DFT results

[r2SCAN+rVV10] CaMoO4 (001) on top of K2PdCl4 (001): work of separation = 0.183 J/m², shortest distance across = 2.75 Å, interface dipole = 0.199 eV